First-principles data

oxygen interstitial (O_i) in amorphous Ga-Zn oxide with Ga:Zn = 1:1, at a site where it rests at charge 0 as a peroxide ion, with O bonded to Ga at 1.98 Å, Zn at 2.15 Å, and O bonded to Ga at 1.92 Å, Zn at 1.98 Å, Zn at 2.15 Å | HSE06 (relaxed in HSE06) (remark: a learned potential made the glass; not checked against measurements, and a related check on crystals missed; the RPA puts such levels lower in energy; one site in one model) | transition level below conduction band (0/-2): 1.33 eV